DFT results

Task: estimate the r2SCAN+rVV10//rev-vdW-DF2 result for Ni(dmap)2 adsorbed on Al/Ni-terminated NiAl(110) precovered with 4.9 C2H5 per nm² (1.64 nm² cell, dmap: 1-dimethylamino-2-propoxide) (remark: the same calculation in rev-vdW-DF2 missed its lab check on clean surfaces).
Answer: adsorption energy ΔE_ads (exothermic negative) -0.82 eV

Q: What does RPBE//rev-vdW-DF2 give for Ru(chd)(CO)3 adsorbed on Ru(10-15) (chd: 1,3-cyclohexadiene) (remark: the same calculation in rev-vdW-DF2 missed its lab check; some starts fell apart, so it may be short-lived)?
A: The adsorption energy ΔE_ads (exothermic negative) is -1.91 eV and the E_f (vs. Ru(s), CH4(g), H2O(g), H2(g)) is 11.08 eV.

Q: What does HSE06-D3//r2SCAN+rVV10 give for CH4 on bare alpha-Al2O3(1-102) (undissociated, 0.82 molecules/nm²)?
A: The adsorbate binding energy Eb (more negative = stronger binding) is -0.34 eV.

Q: What does r2SCAN+rVV10//rev-vdW-DF2 give for ZrF3 on Al-terminated ZrAl3(110) with the ZrAl₃-type (D0₂₃) structure (remark: the same calculation in rev-vdW-DF2 missed its lab check)?
A: The adsorption energy ΔE_ads (exothermic negative) is -2.97 eV and the E_form (ref. Zr(s), HF(g), H2(g)) is -6.42 eV.

Task: estimate the RPBE-D3//r2SCAN+rVV10 result for MoO2Cl2/Si(111)-(2×2) adatom/rest-atom reconstruction (bare) (undissociated, 0.65 molecules/nm²) (remark: the same calculation in r2SCAN+rVV10 missed its lab check; not fully relaxed; at best metastable, as a reacted form is lower in r2SCAN+rVV10).
Answer: adsorbate binding energy Eb (more negative = stronger binding) -2.06 eV

Task: estimate the optB88-vdW//rev-vdW-DF2 result for Al(CH3CH(CH2)CH3)2(acac) adsorbed on Al/Cu-terminated θ-CuAl2(101) (acac: acetylacetonate) (remark: the same calculation in rev-vdW-DF2 missed its lab check).
Answer: adsorption energy ΔE_ads (exothermic negative) -1.40 eV and E_f (vs. Al(s), CH4(g), H2O(g), H2(g)) 6.73 eV

Q: What does rev-vdW-DF2 give for Ir(MeCp)(cod) adsorbed on Ir(111) precovered with 3.7 NH per nm² (1.61 nm² cell, cod: 1,5-cyclooctadiene) (remark: this method missed its lab check on clean surfaces; the layer has a lower arrangement that the search missed; the search may have missed a lower arrangement of the layer)?
A: The adsorption energy ΔE_ads (exothermic negative) is -1.07 eV.

Task: estimate the rev-vdW-DF2 result for MoO2I on the (111) surface of molybdenum (remark: this method missed its lab check; a pose with a barely broken bond is lower; some starts fell apart, so it may be short-lived).
Answer: adsorption energy ΔE_ads (exothermic negative) -7.10 eV and E_f (vs. Mo(s), HI(g), H2O(g), H2(g)) -5.35 eV